Simulation summary

[rev-vdW-DF2] OH-covered monoclinic HfO₂(1̄11) (2.3 terminal OH nm⁻², 2.3 bridging OH nm⁻²), band of the umbrella of CH3 bonded to O (3 modes per cell) at the reacting site after the step O-H* + Hf(OMe)4 → O-Hf(OMe)3* + MeOH, 1.3 nm² cell (remark: not checked against measurements; the product may have lower forms): IR intensity per cell from the dynamic dipole normal to the surface = 2.2 km/mol